DFT results

According to r2SCAN, the (001) CuAgZn₂ surface (space group #123) (terminated by a half-occupied layer of Ag, with Zn beneath) has a surface relaxation Δz of the outer Ag atoms (relative to the slab center, outward positive) of -0.32 Å. According to r2SCAN, the (0001) Ba₂MgH₆ surface (space group #164) (Ba-terminated, with 3 H beneath) has a surface relaxation Δz of the outer Ba atoms (relative to the slab center, outward positive) of -0.12 Å. At the r2SCAN level, the (011) surface of Sc3Ir4Al (space group Pmmm) (ending in half a plane of IrAl over ScIr) shows a surface relaxation Δz of the outer Ir atoms (relative to the slab center, outward positive) of -0.20 Å and a surface relaxation Δz of the outer Al atoms (relative to the slab center, outward positive) of -0.39 Å. At the r2SCAN level, the (001) surface of CaPtSi (space group P21/c) (ending in Si over Ca) shows a surface relaxation Δz of the outer Si atoms (relative to the slab center, outward positive) of -0.04 Å.